DFT results

With LAK on r2SCAN geometries, we obtain for a Zn atom (bonded to 4 O; 3.15 Å from the defect) at interstitial H (charge +1; as a hydroxyl; nearest metals Zn at 2.5 Å, Zn at 2.5 Å, Zn at 2.7 Å, Zn at 2.9 Å and Zn at 3.2 Å) in amorphous ternary oxide containing gallium and zinc in a mole ratio of 1 to 2 (remark: such values missed their lab check; a learned potential made the glass; includes a lasting rearrangement of the glass) a QCC C_Q for Zn-67 of -13.1 MHz.